According to PBEsol + a Boltzmann size-effect model, C14 YOs2 [P63/mmc] ((10-10) top surface, current in that plane and perpendicular to [-12-10], single crystal with fully diffuse surfaces) (remark: not checked against measurements; its bulk resistivity comes from a calculation that missed its lab check; the phonons aren't converged; the lattice has imaginary phonons at 295 K in one or more functionals; the mean free path is too short for Boltzmann transport to be reliable) has a film resistivity ρ at t = 5 nm, T = 295 K of 51.7 μΩ-cm, a film resistivity ρ at t = 10 nm, T = 295 K of 49.7 μΩ-cm and a film resistivity ρ at t = 20 nm, T = 295 K of 48.7 μΩ-cm.

At the r2SCAN + a Boltzmann size-effect model level, Ni2AuSn4 [R-3m] (averaged over orientations, single crystal with fully diffuse surfaces) (remark: not checked against measurements; its bulk resistivity comes from a calculation that missed its lab check) shows a film resistivity ρ at t = 5 nm, T = 295 K of 26.8 μΩ-cm, a film resistivity ρ at t = 10 nm, T = 295 K of 19.4 μΩ-cm, a film resistivity ρ at t = 20 nm, T = 295 K of 15.3 μΩ-cm and a film resistivity ρ at t = 50 nm, T = 295 K of 12.9 μΩ-cm.